HgNb2Te4 (space group P3m1) by r2SCAN+rVV10 → DOS at the Fermi level (SOC included) 0.28 per eV per atom
orthorhombic Hf$_{6}$Zn$_{5}$Al (space group Immm) by r2SCAN → DOS at the Fermi level (SOC included) 0.42 per eV per atom, atomization energy per atom with SOC 4.16 eV/atom
orthorhombic Y$_{4}$CTe$_{3}$ (space group Cmmm) by r2SCAN+rVV10 → DOS at the Fermi level (SOC included) 0.32 per eV per atom
Sr2FeCuSn4 (space group Amm2) by r2SCAN → DOS at the Fermi level (SOC included) 0.41 per eV per atom
SrCaGa2Sn2 (space group P63/mmc) by r2SCAN → DOS at the Fermi level (SOC included) 0.09 per eV per atom
cubic CuMn$_{5}$Te$_{8}$ (space group F-43m) by r2SCAN+rVV10 → DOS at the Fermi level (SOC included) 0.37 per eV per atom
orthorhombic PtZnAl$_{2}$ (space group Cmcm) by r2SCAN → DOS at the Fermi level (SOC included) 0.22 per eV per atom, atomization energy per atom with SOC 4.04 eV/atom
hexagonal La$_{3}$RhIrPdSn$_{3}$ (space group P-6) by r2SCAN → DOS at the Fermi level (SOC included) 0.54 per eV per atom